DFT results

With PET-OMat-S (machine-learned potential), we obtain for WCoSb2 (P63/mmc, no. 194) an enthalpy of formation of 0.30 eV/atom.

With rigid-ion Morse (force field), we obtain for theta-Al2O3 (ε_[100] = +1.2%, uniaxial) an elastic strain energy of 0.580 meV atom⁻¹ and a σ (uniaxial, tension positive) of 1.719 GPa.

With r²SCAN+D3(BJ), we obtain for PoBiBr (P3m1, no. 156) (+3% strain along the [11-20] axis, no transverse cell relaxation) an optical transition energy (median) of 3.315 eV, an elastic strain energy of 4.885 meV atom⁻¹ and a σ (uniaxial, tension positive) of 1.482 GPa.

Calculations on Ti4GaC2Se (P-6m2) with HSE06 hybrid DFT yield a frequency of the lowest Γ-point optical mode (negative values denote imaginary frequencies) of 101.5 cm^-1.